Crystal & Space group & Theory & Normalized volume derivative of the magnetic moment, (V/M)(dM/dV) & B [GPa] \\
\hline
monoclinic Cr$_3$S$_4$ & - & DFT-r2SCAN & 0.50 & 75.0 \\
VCoP & Pnma & DFT-r2SCAN & 3.54 & 212 \\
Ta$_5$Mn$_{24}$ & I$\bar{4}$3m & DFT-r2SCAN & 1.35 & 83.2 \\
Ag$_2$CrF$_6$ & P$\bar{1}$ & r2SCAN+U & -0.77 & 33.6 \\
Ti$_{10}$Si$_7$ & P$\bar{3}$1m & DFT-r2SCAN & 3.14 & 147 \\
Fe3Ni2Pt2 & C2/m & DFT-r2SCAN & 0.48 & 205 \\
Sr$_2$CuGe & P2$_1$/m & DFT-r2SCAN & 4.95 & 26.3 \\
CoPt$_{12}$Cu$_3$ & P4/mmm & DFT-r2SCAN & 0.36 & 245 \\